Computed values

formula, space group, system, functional, remark, maximum zone-center phonon frequency (no LO-TO splitting) [cm⁻¹]
MgAgAs, "P4/nmm, #129", -, PET-MAD-S 1.6 (machine-learned potential), without LO-TO splitting, 231
BaAu2Zn2, "I4/mmm, #139", -, HSE12s, without LO-TO splitting, 136
PdCo8, "I4/mmm, #139", "+3% biaxial strain in the (001) plane, other dimensions held", r²SCAN, without LO-TO splitting, 236
ordered AlP0.8Sb0.2, "I-4, #82", -, PET-OMAD-S (machine-learned potential), without LO-TO splitting, 422
LiBSe2, "I-42d, #122", at 3 GPa, r2SCAN+D3(BJ), without LO-TO splitting, 639
MgY2HfO6, R-3, -, HSE, without LO-TO splitting, 695
SrMgCu2Si2, "P-3m1, #164", -, HSEsol, without LO-TO splitting, 308
ZrPtSSe3, P3m1, -, rVV10, without LO-TO splitting, 293
ordered In1.5Ga0.5Se3, "R3, #146", -, r²SCAN, without LO-TO splitting, 213
BaSrZnWO6, "F-43m, #216", -, LDA+U, without LO-TO splitting, 863
ordered CdS0.6Te0.4, "I-4m2, #119", -2.25% uniaxial strain along [001], HSE, without LO-TO splitting, 264
SrScGa2, "Amm2, #38", -, GGA-PBEsol, without LO-TO splitting, 226
Ba2PtAu, Amm2, -, GGA-PBEsol, without LO-TO splitting, 109
Co2Ir, "P-6m2, #187", -, PET-OMat-S (machine-learned potential), not the ground state; without LO-TO splitting, 280
ordered Zr2In0.5Al0.5, "P-6m2, #187", -, r²SCAN, without LO-TO splitting, 277
SrNiSnN, "P4/nmm, #129", -, SevenNet-0 (machine-learned potential), without LO-TO splitting, 542
NbCoNiAl, F-43m, at 4.5 GPa, HSE, doubtful; without LO-TO splitting, 316
Cu2HgSiSe4, I-42m, -, PBEsol+D3(BJ), without LO-TO splitting, 418
ordered Cs0.5Rb0.5LiHgSe2, "Cmm2, #35", -, r²SCAN, without LO-TO splitting, 349
Sr2Sb2O7 weberite, -, -0.8% biaxial strain in the (001) plane, r²SCAN, without LO-TO splitting, 790
ordered Sr2SeBr0.5Cl1.5, "Cm, #8", on the lattice of Sr4Te2BrCl3, GGA-PBEsol, without LO-TO splitting, 173
Al5N2P3, R3m, -, BEEF-vdW, without LO-TO splitting, 705
Ag2O3, Fdd2, -, GGA-PBEsol, without LO-TO splitting, 577
Ti3W2V, "P4/mmm, #123", -, HSE, not the ground state; doubtful: it relaxed to a cell whose proportions differ from the given one's by over 8%; without LO-TO splitting, 296
HfV3N2, "Amm2, #38", on the lattice of HfZr3N2, SevenNet-l3i5 (machine-learned potential), without LO-TO splitting, 585
MoNb6Pd, I4/mmm, -, PET-MAD-S 1.6 (machine-learned potential), without LO-TO splitting, 213
kotulskite (PdTe), -, -, CHGNet 0.3.0 (machine-learned potential), without LO-TO splitting, 119
ordered Sr0.5Ca0.5S, "R-3m, #166", -, PBEsol+D3, without LO-TO splitting, 260
AuAlS2, "P42/m, #84", -, LDA, without LO-TO splitting, 508
ordered Hg0.2Zn0.8S0.4Se0.6, "R3m, #160", -, MACE-MPA-0 (machine-learned potential), without LO-TO splitting, 302
GaAl4P4Bi, R3m, -, GGA-PBEsol, without LO-TO splitting, 440
RbCaAt3, "P63/mmc, #194", -, GGA-PBEsol, without LO-TO splitting, 229